Computed values

the gas-phase protolysis Sn(CH3)4 + CH3SH → Sn(CH3S)(CH3)3 + CH4 / transition-state theory with Eckart tunneling on r²SCAN-D4//ωB97X-D3(BJ) (remark: the same calculation in ωB97M-V missed its lab check on rates) / log₁₀ of the rate coefficient in cm³ molecule⁻¹ s⁻¹ at 100 °C in the high-pressure limit -32.4 / log₁₀ of the rate coefficient in cm³ molecule⁻¹ s⁻¹ at 200 °C in the high-pressure limit -28.6 / log₁₀ of the rate coefficient in cm³ molecule⁻¹ s⁻¹ at 300 °C in the high-pressure limit -26.0 / log₁₀ of the rate coefficient in cm³ molecule⁻¹ s⁻¹ at 400 °C in the high-pressure limit -24.1
the reaction Ti(N(CH3)2)3Cp(g) + 2/3 Si3H8(g) → TiSi2(s) + CpH(g) + 3 CH3NCH2(g) + 11/3 H2(g) / r²SCAN+rVV10//rev-vdW-DF2 (remark: this method missed its lab check, putting depositions too far uphill) / ΔE_el for the reaction 4.41 eV / reaction free energy ΔG(T = 200 °C, p_i = 1 bar for each gas) 0.03 eV / reaction free energy ΔG(T = 300 °C, p_i = 1 bar for each gas) -0.76 eV / reaction free energy ΔG(T = 400 °C, p_i = 1 bar for each gas) -1.54 eV
splitting of the silicon model compound SiH(SiH₃)₂-SiH₃ at the Si-Si bond by the OH⁻ anion in water, plus 6 explicit H2O, etchant conc. 1 M, proceeding associatively / LC-ωPBE-D3(BJ)/SMD//B3LYP-D4 (remark: this method missed its lab check) / ΔG‡(25 °C, largest rise from reactants or any earlier minimum) 77.3 kJ/mol / log10 of the pseudo-first-order Eyring rate constant per bond in s⁻¹ at 25 °C and 1 mol/L etchant -0.8
vapor-phase conversion of GeCl₂(CH₃)₂ and Al(CH₃)₃ into GeCl(CH₃)₃ and Al(CH₃)₂Cl by exchange of ligands / transition-state theory with Eckart tunneling on ωB97M-V//ωB97X-D3(BJ) (remark: not checked against measurements) / log10 of the per-collision reaction probability at 100 °C in the high-pressure limit -15.0 / log10 of the per-collision reaction probability at 200 °C in the high-pressure limit -13.2 / log10 of the per-collision reaction probability at 300 °C in the high-pressure limit -11.9 / log10 of the per-collision reaction probability at 400 °C in the high-pressure limit -11.0
cleavage of the Si–N bond by aqueous F⁻ in the SiF₃-NHBH₂ cluster model of SiBN, plus 3 explicit H2O, etchant conc. 1 M, proceeding associatively / PBE0-D3(BJ)/SMD//B3LYP-D4 (remark: this method missed its lab check; no saddle was found, so a constrained structure stands in for it) / Gibbs free energy change at 25 °C from the separated reactants to transition state 1 (Si-F bond-forming step) 23.6 kJ/mol
cubic boron nitride, S-vacancy pair (S_N–V_N), charge +1, spin 1/2, about Cs symmetry, nucleus: N with 4 B at 1.55 to 1.58 Å, 3.14 Å from the atom with the most spin, mean of 2 alike / r²SCAN on HSE06 geometries (remark: a lower, rearranged state exists; the sign means little, as η is near 1) / quadrupolar coupling constant C_Q for nitrogen-14 0.66 MHz
(2×1) reconstruction of clean Si(001), band of the antisymmetric B-H stretch of BH2 bonded to Si (one mode per cell) at the reacting site after the step BH3(g) → BH2* + H* (at the two atoms of one dimer (bare Si and bare Si)), supercell cross-section 2.4 nm² / r²SCAN+rVV10 (remark: not checked against measurements; the product may have lower forms) / IR band intensity per simulation cell (electric field along the surface normal) 0.0 km/mol
CoSi₂ (cobalt disilicide) (space group Fm3̄m, No. 225), cleavage fracture on a (111) plane decorated with N_Si substitutional defects, C1 fluorite type, N density 2.05 nm⁻² (1/4 planar primitive cells), cell kept neutral, split between atomic planes 1.53 Å apart, Si as the outermost layer on each side / DFT-r2SCAN (remark: r2SCAN probably overstates the clean faces' magnetism) / largest magnetic moment on any atom after rigid separation by 0.45 Å 0.88 μB / largest magnetic moment on any atom after rigid separation by 0.65 Å 0.86 μB / largest magnetic moment on any atom after rigid separation by 0.9 Å 0.88 μB / largest magnetic moment on any atom after rigid separation by 1.4 Å 1.18 μB / largest magnetic moment on any atom after rigid separation by 2.2 Å 1.27 μB / maximum local magnetic moment at large rigid separation 1.27 μB